First-principles data

| Formula | Symmetry | Case | Theory | Remark | Result |
|---|---|---|---|---|---|
| FeSi-type ruthenium monosilicide | P2$_1$3 | -1.5% uniaxial strain along [111] | PBE | - | volume 13.2 Å³ per atom |
| MoSeTe | P-6m2 | +3.6% biaxial strain in the (0001) plane | LDA | without LO-TO splitting | highest zone-center phonon frequency 319 cm⁻¹ |
| Tb$_2$Ni$_3$B$_6$ | Cmmm | - | PBE | - | formation energy -0.56 eV per atom |
| WCo$_3$Si$_8$ | Cmmm | - | PBEsol | doubtful: it includes the strain energy of another functional's geometry | formation energy -0.29 eV per atom |
| 10H-SiC | P3m1 | +3.6% uniaxial strain along [1-100] | r2SCAN | - | mean transverse strain -0.436 % |
| perovskite-type RbNbO3 | Amm2 | +2% biaxial strain in the (001) plane, other dimensions held | PBE | - | computed band gap 2.21 eV |
| CdZnBr4 | - | sheet | rSCAN | - | ionization potential 7.52 eV |
| AgCuIn | Cm | +3% biaxial strain in the (001) plane | PBEsol | doubtful | energy relative to the unstrained cell 4.488 meV/atom |
| KTlCr2F6 | Fm-3m | +1% biaxial strain in the (001) plane | AM05 | - | net magnetic moment 0.80 μB per atom |
| Er$_2$Ni$_2$Tl | P4/mbm | - | PBE | - | lattice constant a 7.451 Å; lattice constant c 3.552 Å |
| Bi$_2$FeAlO$_6$ | R3 | +1% uniaxial strain along [0001] | LDA+U | - | mean electron effective mass 2.59 electron masses |
| ordered Hf$_{0.75}$Ti$_{0.25}$O$_2$ | C222 | - | r2SCAN | - | computed band gap 3.40 eV |